r²SCAN on HSE06 geometries predicts that a Ga atom occupying a Si lattice site paired with a N atom occupying an O lattice site (Ga_Si–N_O) in α-quartz silica (charge +1, spin 1/2, about C1 symmetry, nucleus: O with 1 N at 1.33 Å and 1 Si at 1.73 Å, 1.33 Å from the atom with the most spin) has a ¹⁷O quadrupole coupling constant of -13.2 MHz and a local spin population from Voronoi analysis of 0.267 electrons. DFT (r2SCAN) predicts that an O atom (bonded to 2 In and 2 Ga at 1.87 to 2.30 Å) in amorphous In-Ga-Zn oxide (In:Ga:Zn = 2:2:1) (defect-free, quenched sample 5) (remark: such values missed their lab check; a learned potential made the glass) has a C_Q(¹⁷O) of -1.77 MHz and an electric-field-gradient (EFG) asymmetry η of 0.75. r²SCAN on r²SCAN+rVV10 geometries predicts that a freestanding (010)-oriented HfO2 thin film 6 cation layers thick, cut from the ferroelectric orthorhombic Pca2_1 phase (polar axis c, with 1 HF taken up on each face per 26 Å² cell) (remark: not checked against measurements) has a γ_surf (mean of both faces, relative to the crystal and free HF at 0 K) of 0.56 J m⁻², an E_form from bulk monoclinic P21/c and free molecular HF at 0 K of 216.0 meV per cation, an E(parent bulk) − E(monoclinic P21/c bulk) of 61.7 meV per cation and an adsorption energy per HF relative to the bare film (negative if favorable) of -2.492 eV. PBE0-D3(BJ) predicts that the gas-phase reaction SiMe3Cl + H2O → SiMe3(OH) + HCl has a magnitude of the imaginary vibrational frequency at the first-order saddle point of 161 cm-1, a transition-state O-H bond length (bond being broken) of 0.987 Å, a transition-state Si-Cl bond length (bond being broken) of 2.419 Å, a length of the incipient Cl-H bond at the first-order saddle point of 1.999 Å and a length of the incipient Si-O bond at the first-order saddle point of 2.016 Å. r²SCAN on r²SCAN+rVV10 geometries predicts that a surface Si atom (bonded to 3 Si, and to F of the adsorbate; 0.3 Å below the adsorbate-free surface's top heavy atom) beside reacted SiMe3F (split into C3H9Si (on Si) and F (on Si)) on clean Si(100)-p(2×2) with buckled dimers (coverage 0.85 per nm²) (remark: other products may be lower) has a ground-state Bader charge of Si of 0.71 e and a Q_Bader of Si (final state, incl. core-hole charge) of -0.24 e. HSE06 on r²SCAN geometries predicts that a Ga atom (bonded to 6 O; to 5 O without the defect; 3.42 Å from the defect) at interstitial H (charge -1; as a hydroxyl; nearest metals Ga at 2.3 Å, In at 2.4 Å, Ga at 2.4 Å, Ga at 2.6 Å and In at 3.0 Å) in InGaZnO4 in the amorphous state (remark: such values missed their lab check; a learned potential made the glass; metals trap two of the electrons, and in HSE06 such forms are almost never as stable as charge +1; includes a lasting rearrangement of the glass) has a NQCC C_Q for Ga-71 of -19.3 MHz. B2GP-PLYP-D3(BJ)//ωB97X-D3(BJ) predicts that the gas-phase ion-pair formation e⁻ + Si(SiMe3)Cl3 → Si(SiMe3)Cl2⁺ + Cl⁻ + e⁻ (remark: not checked against measurements) has a reaction threshold energy from thermochemistry at 0 K of 7.76 eV. r²SCAN with semicore states predicts that an O atom (bonded to 1 In and 2 Ga at 1.87 to 2.29 Å) in amorphous In-Ga oxide (In:Ga = 1:1) (defect-free, quenched sample 3) (remark: such values missed their lab check; a learned potential made the glass) has a C_Q(¹⁷O) of 5.44 MHz. rev-vdW-DF2 gives CH3CHCHC* on Co(0001) a minimum bond length from adsorbed-species carbon to surface cobalt of 1.83 Å, a longest intra-adsorbate C-C bond length of 1.51 Å and a longest carbon-hydrogen bond length in the adsorbate of 1.12 Å. DFT (r2SCAN) gives the V_Co–O complex in cobalt monosilicide (P2_13, no. 198) (O next to 2 Si and 1 Co, including the vacancy's formation, O taken from O2 gas, removed Co referred to the pure element) (remark: not checked against measurements) a dissolution energy neglecting zero-point vibrations of 0.77 eV and a solution energy E_sol including zero-point energy of 0.82 eV. harmonic transition-state theory on RPBE//rev-vdW-DF2 predicts that the reaction SiH2Cl2* → SiHCl2* + H* on Si-terminated CoSi2(111) precovered with 6.3 CH2CHCH2 per nm² (1.12 nm² cell) (remark: the surface itself rearranges; an adsorbed state may be short-lived; the search may have missed a lower arrangement of the layer; the barrier may be too low, as DFT didn't follow the whole path; a lower path may have been missed) has a log10 of the backward rate constant in site⁻¹ s⁻¹ at 300 °C and unit coverages of 0.9. ωB97M-V//ωB97X-D3(BJ) predicts that gaseous LuMe2 (name: dimethyllutetium) has an energy of the relaxed cation relative to the cation at the neutral geometry of -0.10 eV and an E(anion, optimized) − E(anion, neutral geometry) of -0.03 eV. RPBE + harmonic transition-state theory on rescaled r²SCAN geometries and vibrations gives Br_i migration in iridium (Fm-3m, no. 225) (remark: not checked against measurements; the small cell strains the interstitial, raising its energy; the small cell strains the saddle, raising its energy; most of the impurity would be trapped at vacancies, so a measured diffusivity would be lower) a log₁₀[D(100 °C)/(m² s⁻¹)] of -21.6, a log₁₀[D(400 °C)/(m² s⁻¹)] of -14.6, a log₁₀[D(800 °C)/(m² s⁻¹)] of -11.4, an effective activation energy of diffusivity, −kB d(ln D)/d(1/T), at 400 °C of 1.17 eV and a log₁₀[D₀/(m² s⁻¹)] at 400 °C of -5.9. scalar-relativistic r²SCAN gives the In–Tl pair (neutral atoms, isolated) (lowest electronic state found, positive if the Tl end is positive) an electric dipole moment at an internuclear distance of 0.9 Å of -0.25 D, an electric dipole moment at an internuclear distance of 1 Å of 0.42 D, an electric dipole moment at an internuclear distance of 1.1 Å of 0.62 D, an electric dipole moment at an internuclear distance of 1.2 Å of -0.22 D, an electric dipole moment at an internuclear distance of 1.3 Å of -0.02 D and an electric dipole moment at an internuclear distance of 1.4 Å of 0.16 D. RPBE gives interstitial H at the metastable form of the coincidence interface of Al-terminated θ-CuAl2(001) with Ta-terminated WC-type TaN(0001) (one solute atom per 1.08 nm², matched at 3:15 surface cells, rotated by 15°, TaN strained by 0.1% and -3.7%) (remark: the same calculation in r2SCAN missed its lab check; an idealized interface, with no sites tried inside the TaN; the clean interface may be only metastable; the fracture surfaces are metastable; the conductor would break within itself first) a free-surface minus interface segregation energy per solute atom (Rice-Wang, negative = embrittling), with the solute on the CuAl2 fracture surface of -0.26 eV. ωB97M-V//ωB97X-D3(BJ) gives the gas-phase dissociation PbMe4⁻ → PbMe3 + CH3⁻ (remark: not checked against measurements; the ion is at best metastable) an energy change on dissociation at 0 K of 2.02 eV. harmonic transition-state theory on RPBE//rev-vdW-DF2 predicts that MoO* → Mo* + O* on Si-terminated Mo5Si3(110) (remark: the saddle has no imaginary mode on a rigid slab) has a log10 k_fwd (s⁻¹) at 200 °C of 2.2, a log10 k_fwd (s⁻¹) at 300 °C of 3.9, a log10 k_fwd (s⁻¹) at 400 °C of 5.2 and a log10 of the backward rate constant in site⁻¹ s⁻¹ at 300 °C and unit coverages of 9.0. transition-state theory on PBE0-D3(BJ) predicts that the gas-phase reaction SiH2Me2 + NH3 → SiHMe2(NH2) + H2 (remark: not checked against measurements; the barrier from the reactants' complex may be much higher) has a log10 k_eff (s⁻¹) per molecule at 100 Pa co-reactant pressure and 200 °C of -14.3, a log10 k_eff (s⁻¹) per molecule at 100 Pa co-reactant pressure and 300 °C of -11.3 and a log10 k_eff (s⁻¹) per molecule at 100 Pa co-reactant pressure and 400 °C of -9.2. ωB97M-V//ωB97X-D3(BJ) gives the gas-phase dissociation AlHI⁻ → AlH + I⁻ (remark: not checked against measurements) an energy change on dissociation at 0 K of 1.01 eV. DFT (r2SCAN) gives an O atom (bonded to 3 Ga; 2.92 Å from the defect) at an O vacancy holding one H (charge +1; as H on metal; the missing O was bonded to 1 Ga and 3 Zn; nearest metals Ga at 1.7 Å, Zn at 2.1 Å, Zn at 2.4 Å, Zn at 2.8 Å and Zn at 3.3 Å) in non-crystalline In–Ga–Zn oxide with [In]:[Ga]:[Zn] = 1:3:6 (remark: such values missed their lab check; a learned potential made the glass) a C_Q(¹⁷O) of 5.51 MHz and an electric-field-gradient (EFG) asymmetry η of 0.81. r²SCAN + defect scattering theory predicts that carbon displaced off-center from the silicon lattice site in osmium monosilicide (Pm-3m, no. 221) (remark: not checked against measurements; spin-orbit coupling would change it) has a dilute-limit defect resistivity per at.% of 9.26 μΩ cm per at.%. r²SCAN+rVV10 predicts that polar o-ZrO2 with 12.5% of the cations replaced by Cr and 3.12% of the O sites left vacant as compensation (stress-free, one quasi-random Zr28Cr4O62 cell) has a Born effective charge Z* of Cr (average) of 3.41 e, a Born effective charge Z* of Zr (average) of 5.34 e and a Born effective charge Z* of O (average) of -2.63 e. transition-state theory on HSE06-D3(BJ)//r²SCAN+rVV10 predicts that tricarbonyl(trimethylenemethane)ruthenium adsorbed on Si0.5Ge0.5(100)-(2×1), with one H on each dimer atom (1.22 nm² cell) (remark: not checked against measurements; one random arrangement of the alloy) has a log10 of the rate coefficient for molecular desorption in s⁻¹ at 150 °C of 11.6 and a log10 of the rate coefficient for molecular desorption in s⁻¹ at 250 °C of 12.6. ωB97M-V//ωB97X-D3(BJ) gives the gas-phase dissociation MoCl5(NH2)⁺ (rearranged) → MoCl5⁺ + NH2 (remark: not checked against measurements) an energy change on dissociation at 0 K of 2.23 eV. ωB97M-V//ωB97X-D3(BJ) gives the gas-phase dissociative electron attachment e⁻ + Ti(C5Me5)(OMe)2 → Ti(OMe)2 + C5Me5⁻ (remark: not checked against measurements) a reaction threshold energy from thermochemistry at 0 K of 2.63 eV. r²SCAN molecular dynamics predicts that one impact of a neutral 14 eV Ar atom on (0001)-oriented graphite (incident at 60° from the normal, on a line that passes 1.74 Å from C at the top and 1.03 Å from C at the top, slab at 0 K, depths below the host's highest atom, negative above it) (remark: one trajectory, not a mean) has a r(projectile–nearest atom) at t = 43.7 fs of 2.24 Å, a r(projectile–nearest atom) at t = 51.1 fs of 2.22 Å, a r(projectile–nearest atom) at t = 70.3 fs of 2.67 Å, a r(projectile–nearest atom) at t = 89.6 fs of 2.87 Å, a r(projectile–nearest atom) at t = 108.9 fs of 3.29 Å and a r(projectile–nearest atom) at t = 128.1 fs of 3.70 Å. DFT (r2SCAN) gives a Ga atom (neighbours O at 1.82, 1.84, 1.84 and 1.85 Å; nearest metal Ga at 2.80 Å; 4.08 Å from the defect) at an O vacancy (charge +1; the missing O was bonded to 3 Ga and 1 Zn; nearest metals Ga at 1.6 Å, Zn at 2.2 Å, Ga at 2.5 Å, Ga at 2.5 Å and Ga at 3.2 Å) in amorphous Ga-Zn oxide (Ga:Zn = 5:1) (remark: not checked against measurements; a learned potential made the glass; this method's Ga and In couplings were 30 to 70% too small in two measured radicals; the isotropic part lacks core polarization; this form is never the stable one in HSE06) an A_iso(⁶⁹Ga) of 153 MHz, a principal hyperfine parameter Aii(⁶⁹Ga), smallest by absolute value of 148 MHz, a ⁶⁹Ga hyperfine principal value (intermediate in magnitude) of 148 MHz and a largest-magnitude principal value of the ⁶⁹Ga hyperfine tensor of 162 MHz. DD-RSH-CAM predicts that Ga on Al's site in alpha-Al2O3 (R-3c) (remark: this charge state isn't settled) has a shortest Ga–O separation, defect charge +2 of 1.79 Å, a magnitude of the Ga displacement from its lattice site for defect charge +2 of 0.29 Å, a shortest Ga–O separation, defect charge +1 of 1.82 Å, a magnitude of the Ga displacement from its lattice site for defect charge +1 of 0.19 Å, a shortest Ga–O separation, defect charge -2 of 2.10 Å and a magnitude of the Ga displacement from its lattice site for defect charge -2 of 0.51 Å. ωB97X-D3(BJ) gives gaseous Y(tBu)Cl2⁻ (doublet, anion of: (tert-butyl)dichloroyttrium) a Hirshfeld atomic charge of Y of 0.17 e, a q_Hirshfeld(tBu) of -0.39 e, a Hirshfeld atomic charge of each Cl of -0.39 e, an unpaired spin population on yttrium from Hirshfeld analysis of 0.85, a Hirshfeld spin population on the tert-butyl ligand of 0.12 and a Hirshfeld spin population on each Cl atom of 0.02. r²SCAN on r²SCAN+rVV10 geometries predicts that the reaction Zr-O + HCl → Zr-Cl + H-O of one molecule with one Zr-O bond in ZrO2 in the amorphous state (at one 2 Å bond picked for a low transition state, with the attacked Zr bonded to 6 O, and the leaving O to 2 Zr at an angle of 146° to the bond) (remark: the same calculation in r2SCAN+rVV10 missed its lab check on reaction energies; a learned potential made the glass; other bonds change too; the search is unsure in glasses with a metal; the molecule falls apart with next to no barrier; the attacked bond doesn't fully break) has a reaction energy relative to the gas-phase molecule and the pristine glass (negative = exothermic) of -0.08 eV. hybrid DFT (HSE06) gives NH substituting for S in freestanding monolayer 2H-MoS2 a thermodynamically stable charge state with the Fermi level at mid-gap of 0.00 e and a single stable charge state of 0.00 e. r²SCAN+rVV10 gives the ligand transfer F* + HCl → Cl* + HF, which hands Cl to a top Zn atom (originally bonded to 4 F and 1 O) on fluorinated wurtzite ZnO(10-10), with 11.9 F per nm² (1.34 nm² cell) (remark: the surface is metastable, as it has a lower form) a QTAIM charge of the reacting F atom in the transition state of -0.73 e, a QTAIM charge of the reacting H atom in the transition state of 0.51 e and a QTAIM charge of the reacting Cl atom in the transition state of -0.50 e.